DFT results

Crystal	Space group	Case	Functional	Heat of formation [eV per atom]	experimental value
ordered BeI1.5Br0.5	C2	-	r²SCAN+rVV10	-0.8	-
GeS2Br6F6	P-3	-	r²SCAN+D4	-1.1	-
rock-salt CrN	-	-	r2SCAN	-0.9	formation enthalpy = -29 kcal/mol, or -0.629 eV/atom (298 K)
LaAl	Cmcm	-	r2SCAN	-0.5	-
LiCo3Rh4	I4/mmm	-	r2SCAN	0.0	-
SrEu2Ti2O7	I4/mmm	-	PBE	-3.1	-
CaBe2Ge2-type ThCo2P2	-	-	r2SCAN	-1.0	-
ZnFeO3	R3	-	r²SCAN+U	-1.4	-
PbBr2	R-3m	-	vdW-DF-cx	-0.9	PbBr2 (Pnma): formation enthalpy = -66.3 kcal/mol (298 K)
WMn2Fe2B5	I41/a	-	r2SCAN	-0.3	-
KLiMnSe2	I-4m2	-	r2SCAN	-1.3	-
RbLiGe2S5	P2221	-	r²SCAN+rVV10	-0.8	-
KEuI3	Cmcm	-	PBE	-1.6	-
CaCu2Si2	I4/mmm	NM calculation	r2SCAN	-0.4	-
Li2CrN2	Pna21	-	r2SCAN	-0.7	-
Li6TeO6	R-3	-	r2SCAN	-2.0	-
CaBiUN2	Cmcm	-	r²SCAN+rVV10	-1.2	-
MgInAlTe4	I-4	-	r²SCAN+rVV10	-0.7	-
Tb2SF4	R-3m	-	PBE	-3.6	-
cubic perovskite KMnF3	Pm-3m	-	HSE06	-2.9	-
TaZn2	P63/mmc	-	r2SCAN	-0.2	-
BiCuI4	Imma	-	HSE06+D3	-0.3	-
LuHfO2N	P21/m	-	HSE06	-2.9	-
Li3MnFe2O6	C2/m	-	r²SCAN+U	-2.0	-